First-principles data

- Al₂FeMn₃ (P4/mmm, tetragonal): MACE-MPA-0 (machine-learned potential) volume 12.3 Å³ per atom